First-principles data

hexagonal AlCr₂TiC₂ (#194) was studied in DFT (r2SCAN), where its energy of formation equals -0.4 eV per atom.
rhombohedral GeSb₂Se₄ (#160) was studied in r2SCAN+rVV10, where its energy of formation equals -0.2 eV per atom.
Within HSE06+D3, orthorhombic NbKB₂O₆ (#31) is found to have an energy of formation of -2.6 eV per atom.
rhombohedral P₂Te₃ (#166) was studied in r2SCAN+D4, where its energy of formation equals 0.2 eV per atom.
tetragonal Sn₂TlBr₅ (#140) was studied in r2SCAN+rVV10, where its energy of formation equals -0.9 eV per atom.
Within DFT (r2SCAN), rhombohedral Zn₁₆Pr₂Li (#160) is found to have an energy of formation of -0.3 eV per atom.
Within DFT (r2SCAN), monoclinic Al₂Zn₃Te₆ (#5) is found to have an energy of formation of -0.6 eV per atom.
6H-IrSrO₃ was studied in DFT (r2SCAN), where its energy of formation equals -1.8 eV per atom.
Within DFT (r2SCAN), Nb15SnC8 (Cm) is found to have an energy of formation of -0.5 eV per atom.
Within r2SCAN+rVV10, cubic GeSb₄Se₈ (#216) is found to have an energy of formation of -0.3 eV per atom.
Within DFT (r2SCAN), orthorhombic AlTm₂Si₂ (#71) is found to have an energy of formation of -0.8 eV per atom.
Within DFT (r2SCAN), Sr2Sc2O5 (Pbam) is found to have an energy of formation of -3.4 eV per atom.